Calculated properties

Within r2SCAN+rVV10, P63/mmc Hf(10-10) on P2/c MgWO4(010) is found to have a shortest nearest-neighbor distance across the interface of 2.07 angstrom and a dipole-induced potential shift at the interface of 0.319 eV. body-centered cubic Nb(111) on orthorhombic PbBr2(001) was studied in r2SCAN+rVV10, where its shortest nearest-neighbor distance across the interface equals 2.69 angstrom and its dipole-induced potential shift at the interface equals 0.0456 eV. hexagonal Ru(10-10) on cubic MgSe(100) was studied in r2SCAN+rVV10, where its shortest nearest-neighbor distance across the interface equals 2.62 angstrom and its dipole-induced potential shift at the interface equals 1.79 eV. Within r2SCAN+rVV10, cubic TiN(100) on orthorhombic Sr2In2O5(100) is found to have a shortest nearest-neighbor distance across the interface of 1.72 angstrom. hexagonal Mg(0001) on cubic Na2S(111) was studied in r2SCAN+rVV10, where its shortest nearest-neighbor distance across the interface equals 2.60 angstrom and its dipole-induced potential shift at the interface equals 1.42 eV. Within r2SCAN+rVV10, C49 ZrSi2(021) on orthorhombic BaZnF4(010) is found to have a shortest nearest-neighbor distance across the interface of 2.28 angstrom and a dipole-induced potential shift at the interface of 0.847 eV. fcc Ni(110) on orthorhombic SrGd2O4(001) was studied in r2SCAN+rVV10, where its shortest nearest-neighbor distance across the interface equals 1.92 angstrom and its dipole-induced potential shift at the interface equals 1.05 eV. Within r2SCAN+rVV10, fcc Cu(110) on tetragonal CdSnP2(110), fit 2 is found to have a shortest nearest-neighbor distance across the interface of 2.22 angstrom and a dipole-induced potential shift at the interface of -0.229 eV. CrSi2-type NbGe2(10-10) on 1:2 ordered perovskite Ba3MgNb2O9(11-20) was studied in r2SCAN+rVV10, where its shortest nearest-neighbor distance across the interface equals 1.93 angstrom and its dipole-induced potential shift at the interface equals 0.754 eV. Within r2SCAN+rVV10, orthorhombic Pd3Te2(021) on orthorhombic Li2PdO2(001) is found to have a shortest nearest-neighbor distance across the interface of 2.26 angstrom and a dipole-induced potential shift at the interface of 1.21 eV. Within r2SCAN+rVV10, WC-type ZrTe(10-10) on cubic Mg2Sn(110) is found to have a shortest nearest-neighbor distance across the interface of 3.01 angstrom and a dipole-induced potential shift at the interface of 0.564 eV. Within r2SCAN+rVV10, rhombohedral Sr2NBr(10-14) on trigonal SiO2(10-10) is found to have a shortest nearest-neighbor distance across the interface of 1.57 angstrom. orthorhombic V3B4(001) on orthorhombic GdScO3(001) was studied in r2SCAN+rVV10, where its shortest nearest-neighbor distance across the interface equals 1.82 angstrom and its dipole-induced potential shift at the interface equals 1.21 eV. Within r2SCAN+rVV10, cubic NiAl(110) on TaN(10-10) [P-62m], fit 2 is found to have a shortest nearest-neighbor distance across the interface of 1.93 angstrom. Fm-3m Ni(111) on P63/mmc BN(0001) was studied in r2SCAN+rVV10, where its shortest nearest-neighbor distance across the interface equals 2.12 angstrom and its dipole-induced potential shift at the interface equals 1.60 eV. Within r2SCAN+rVV10, defect chalcopyrite ZnAl2Se4(100) on SiO2(001) [P41212] is found to have a shortest nearest-neighbor distance across the interface of 1.74 angstrom. cubic InAs(110) on cubic C(110), fit 2 was studied in r2SCAN+rVV10, where its shortest nearest-neighbor distance across the interface equals 2.00 angstrom. Within r2SCAN+rVV10, P6/mmm YGa2(0001) on P63mc CdSe(0001)B, fit 3 is found to have a shortest nearest-neighbor distance across the interface of 2.94 angstrom and a dipole-induced potential shift at the interface of -1.79 eV. hexagonal Ti(0001) on cubic SrS(100), fit 2 was studied in r2SCAN+rVV10, where its shortest nearest-neighbor distance across the interface equals 2.55 angstrom and its dipole-induced potential shift at the interface equals 2.77 eV. Within r2SCAN+rVV10, fcc Cu(100) on anti-K2NiF4-type Ca4Bi2O(001) is found to have a shortest nearest-neighbor distance across the interface of 2.72 angstrom and a dipole-induced potential shift at the interface of 1.54 eV. Within r2SCAN+rVV10, cubic Ca3SnO(110) on trigonal SiO2(10-11), fit 2 is found to have a shortest nearest-neighbor distance across the interface of 2.20 angstrom. Within r2SCAN+rVV10, A15 W(110) on cubic SrZrO3(110) is found to have a shortest nearest-neighbor distance across the interface of 1.89 angstrom and a dipole-induced potential shift at the interface of 1.40 eV. P63/mmc Zr2InN(0001) on P-421m BaS3(001) was studied in r2SCAN+rVV10, where its shortest nearest-neighbor distance across the interface equals 2.51 angstrom and its dipole-induced potential shift at the interface equals 0.254 eV. rhombohedral LaAlO3(01-12) on NaCl-type TmN(100) was studied in r2SCAN+rVV10, where its shortest nearest-neighbor distance across the interface equals 2.19 angstrom. Within r2SCAN+rVV10, face-centered cubic Al(110) on cubic K2O(111) is found to have a shortest nearest-neighbor distance across the interface of 3.54 angstrom and a dipole-induced potential shift at the interface of 2.04 eV. rock-salt NbN(100) on hexagonal Sc2O2S(0001) was studied in r2SCAN+rVV10, where its shortest nearest-neighbor distance across the interface equals 2.09 angstrom and its dipole-induced potential shift at the interface equals -0.455 eV. Within r2SCAN+rVV10, face-centered cubic Au(100) on cubic BaSnO3(100) is found to have a shortest nearest-neighbor distance across the interface of 2.60 angstrom and a dipole-induced potential shift at the interface of 0.261 eV. face-centered cubic Rh(100) on tetragonal AgTcO4(001) was studied in r2SCAN+rVV10, where its shortest nearest-neighbor distance across the interface equals 2.00 angstrom and its dipole-induced potential shift at the interface equals -0.438 eV. Within r2SCAN+rVV10, emplectite BiCuS2(001) on cubic Si(100) is found to have a shortest nearest-neighbor distance across the interface of 2.29 angstrom. hexagonal Nb2AlC(0001) on trigonal GaPO4(0001) was studied in r2SCAN+rVV10, where its shortest nearest-neighbor distance across the interface equals 2.16 angstrom. Pm-3m LaZn(110) on I-42d CuAlTe2(110) was studied in r2SCAN+rVV10, where its shortest nearest-neighbor distance across the interface equals 2.35 angstrom and its dipole-induced potential shift at the interface equals -1.01 eV. Pnma IrGe(011) on Fm-3m LiI(111), fit 2 was studied in r2SCAN+rVV10, where its shortest nearest-neighbor distance across the interface equals 2.58 angstrom and its dipole-induced potential shift at the interface equals 0.820 eV.